Calculated properties

* ordered Sn₀.₅Ge₀.₅ (P6₃/mmc): LAK (remark: doubtful: it includes the strain energy of another functional's geometry) relative energy vs. the F222 polymorph -8.190 meV/atom